Computed values

DFT-HSE06 predicts that ordered In₀.₆₂₅Al₀.₃₇₅P (Cm) has a mass density of 3.974 g cm⁻³, an average distance from each atom to its closest neighbor of 2.437 angstrom, a unit-cell parameter a of 26.59 angstrom, a unit cell dimension b of 4.054 angstrom, a unit-cell parameter c of 7.028 angstrom and an interaxial angle β in the conventional cell of 95.11 degrees.